DFT results

[GGA-PBEsol] MnP-type AsFe, biaxially strained by -1.6% in the (001) plane: magnetic moment per atom = 0.00 μ_B/atom
[HSE] ordered Si0.5Ge0.5 [P-3m1]: theoretical band gap = 0.89 eV; vs experimental value: Si0.5Ge0.5 (alloy, amorphous): optical gap = 1.45 eV (film, hydrogenated a-Si,Ge:H, about 50 at.% Ge, glow discharge, Tauc plot)
[PET-MAD-S 1.6 (machine-learned potential)] CuO6Pb2Tl2 [I4/mmm], at 7.5 GPa: cell volume per atom = 13.9 Å^3/atom
[MACE-MPA-0+D3(BJ) (machine-learned potential)] GeSe6Sn2 [P-31m], biaxially strained by +2.4% in the (0001) plane: lowest zone-center optical phonon frequency (negative if imaginary) = 47.58 1/cm
[GGA-PBE] La2LuO6Y [P3m1]: cell volume per atom = 15.1 Å^3/atom
[GGA-PBEsol] Hg2SSe [P-4m2] (remark: doubtful: the k-mesh, or the interpolation on it, may be too coarse): arithmetic mean of the Voigt and Reuss shear moduli = 15.25 GPa, Young's modulus E in the Hill approximation = 42.64 GPa, elastic stiffness constant C33 = 77.62 GPa, elastic stiffness constant C44 = 24.26 GPa, transverse wave speed cT in a polycrystalline solid = 1.381 km/s, Debye temperature from elastic wave velocities = 155.9 K
[GGA-PBEsol] As4P3Br3, sheet, -1.2% uniaxial strain along a shortest lattice vector (remark: doubtful): ionization potential (IP) = 5.41 eV
[DFT-LDA] SeTeW [P-6m2]: cell volume per atom = 21.6 Å^3/atom